Simulation summary

[OFR2] Zr5Zn4Al (space group P4/mmm): volume = 18.1 Å³ per atom
[rVV10] C₈H₁₀P₂ (space group P2₁/c), under 1 GPa pressure: electron effective mass = 1.57 electron masses